Calculated properties

* monoclinic AlIn3B2N6 in Cm, at 2.5 GPa: SCAN harmonic mean of the directional hole effective masses 0.438 m0
* hexagonal ordered Si1.5Ge1.5N4 in P-6: LDA average electron effective mass 0.45 m0
* trigonal Al3NP2 in P3m1: r2SCAN lowest ω_opt(Γ) (< 0 if imaginary) 99.88 1/cm
* tetragonal Cu2Li2SeTe in P4mm: PBEsol lowest ω_opt(Γ) (< 0 if imaginary) 50.16 1/cm
* gamma-MoC in P-6m2: LDA lowest ω_opt(Γ) (< 0 if imaginary) 558.0 1/cm
* hexagonal Pt6GeSi2 in P-62m, -1% biaxial strain in the (0001) plane: PW91 density of states N(E) averaged over approximately EF ± 0.2 eV 0.232 states/eV per atom
* orthorhombic Pt3CoSi8 in Cmmm, on the lattice of CoNi3Si8: PBEsol density of states N(E) averaged over approximately EF ± 0.4 eV 0.132 states/eV per atom
* monoclinic MnSc3BC3 in Cm: SevenNet-0 (machine-learned potential) E_form -0.54 eV/atom
* BaSrTi2O6 in Amm2: PBE a 3.958 Å, b-axis length 7.919 Å, c-axis length 8.254 Å, theoretical density 5.349 g/cm^3, mean nearest-neighbour distance 2.074 Å, shortest Sr–neighbor distance in the first coordination shell 2.689 Å
* Pb3S2Se in I4/mmm: PBEsol a 4.224 Å, c-axis length 17.90 Å, theoretical density 7.950 g/cm^3, mean nearest-neighbour distance 2.946 Å
* monoclinic V2W2Ge3Si5 in Pm: LDA (remark: doubtful: it includes the strain energy of another functional's geometry) E_form -0.33 eV/atom
* Zn2GaAl3O8 in Cm, -4.5% biaxial strain in the (010) plane, other dimensions held: LDA average electron effective mass 0.37 m0
* cubic BiCs3 in Fm-3m: HSE06 calculated VBM–CBM gap 0.74 eV; vs measured: band gap = 0.55 eV (β)
* rock-salt ZrN, +3% biaxial strain in the (001) plane, other dimensions held: PBE density of states N(E) averaged over approximately EF ± 0.2 eV 0.363 states/eV per atom, average Fermi velocity 9.385 10⁵ m/s, ΔE vs. the undeformed cell 38.65 meV per atom, average in-plane normal stress (+ tensile, − compressive) 15.77 GPa
* tetragonal AlYScN3 in I4mm: PET-MAD-S 1.6+D3(BJ) (machine-learned potential) lowest ω_opt(Γ) (< 0 if imaginary) -235.4 1/cm
* rhombohedral Ga2In2Sb3P in R3m, -1% biaxial strain in the (0001) plane: PBE volume 30.4 Å³ per atom